* a free-standing (101) film of 6 cation layers cut from tetragonal (P42/nmc) HfO2, indexed on a 3.6 × 3.6 × 5.2 Å cell, 1×2 cell, bare: PBEsol on r²SCAN+rVV10 geometries (remark: not checked against measurements; it may have no barrier to the lower form; only metastable) E<sub>surf</sub> (mean of both faces) 1.22 J/m², E<sub>rel</sub> (reference: bulk monoclinic P21/c) 419.5 meV per cation, absolute vacuum-level difference between the two surfaces 0.00 eV
* t-Hf<sub>0.5</sub>Zr<sub>0.5</sub>O<sub>2</sub> (110) slab in vacuum (P42/nmc, 8 cation layers), Miller indices referred to a 3.6 × 3.6 × 5.2 Å cell, alternating Hf and Zr planes, 2 H<sub>2</sub>O adsorbed per 26 Å² cell on each surface: HSE06 on r²SCAN+rVV10 geometries (remark: the same calculation in r2SCAN+rVV10 missed its lab check; it may have no barrier to the lower form; only metastable) E<sub>surf</sub> (mean of both faces, relative to the crystal and free H2O at 0 K) -0.13 J/m², ΔE<sub>ads</sub> per H<sub>2</sub>O vs. the bare slab (exothermic if negative) -1.438 eV
* a free-standing (100) film of 6 cation layers cut from antipolar orthorhombic (Pbca) ZrO2, indexed on a 10.1 × 5.3 × 5.1 Å cell, with 1 × (O replaced by 2 Cl) on each face per 27 Å² cell: one-shot HSE06 on r²SCAN+rVV10 orbitals and geometries (remark: not checked against measurements) E<sub>surf</sub> (mean of both faces, relative to the crystal and free HCl and H2O at 0 K) 0.95 J/m², energy with respect to the bulk monoclinic (P21/c) phase and isolated HCl and H<sub>2</sub>O molecules at 0 K 318.6 meV per cation, ΔE<sub>bulk</sub> of the parent phase relative to the m-phase (P21/c) 54.5 meV per cation, ΔE<sub>rxn</sub> per O exchanged for 2 Cl (clean-slab reference, HCl consumed, H<sub>2</sub>O formed, negative if favored) -1.347 eV, shift in bulk-based ionization potential from the bare-slab value (averaged over both surfaces) 1.26 eV